Computed values

## ordered TiGe1.5Si0.5 in #51, dilute As dopant
DFT-r2SCAN results
remark: it replaces Si; with a chemical potential of -0.27 eV for the replaced atom
solution energy referenced to the solute's elemental chemical potential: 0.04 eV

## ErMnNi4 intermetallic in #216, dilute Ta dopant
DFT-r2SCAN results
remark: it replaces Er; with a chemical potential of -1.14 eV for the replaced atom
solution energy referenced to the solute's elemental chemical potential: -0.49 eV

## dysprosium ruthenium silicide (DyRu2Si2) in #139, dilute Te dopant
DFT-r2SCAN results
remark: it replaces Si; with a chemical potential of -1.92 eV for the replaced atom
solution energy referenced to the solute's elemental chemical potential: -0.52 eV

## Sc2RuAl3 intermetallic in #194, dilute La dopant
DFT-r2SCAN results
remark: it replaces Sc; with a chemical potential of -0.72 eV for the replaced atom
solution energy referenced to the solute's elemental chemical potential: 0.27 eV